DFT results

According to r2SCAN+rVV10, Cs3CeBi2S6 (C2/m) has a net spin moment of 0.08 μB per atom.
According to r2SCAN meta-GGA, MgV2Ga4 (I4/mmm) has a net spin moment of 0.00 μB per atom.